Calculated properties

Crystal, System, Functional, Remark, Result
P substituting for one Ti atom 4.5 Å beneath the Si-terminated (021) surface of C49-TiSi₂, "axes a < c < b, P relaxes off the site", BEEF-vdW on rescaled rev-vdW-DF2 geometries, "the same calculation in rev-vdW-DF2 missed its lab check on pure metals; the real surface would probably be partly covered by its own adatoms; metastable, as a structure with a displaced host atom lies over 1 eV lower", substitution energy E_sub with PH₃ gas minus 3/2 H₂ as the P reservoir and solid Ti as the Ti reservoir 4.36 eV
single Ge-for-W substitution 5.1 Å under the terminating Si plane of tetragonal WSi₂(112), -, r²SCAN+rVV10 on rescaled rev-vdW-DF2 geometries, the same calculation in rev-vdW-DF2 missed its lab check on pure metals, Ge_W defect formation energy with chemical potentials from solid Ge and solid W 4.51 eV